Calculated properties

r2SCAN+rVV10 run on H/Ge(100)-(2×1) with H-Ge-Ge-H dimers, etch step (*Ge)2(*GeH)GeH + HF(g) + NH3(g) → (*Ge)2(*GeH)GeF + H2(g) + NH3(g) (HF replacing H, with NH3 as the proton's relay), 1.28 nm² cell finished: equilibrium length of the product's new Ge-F bond = 1.77 Å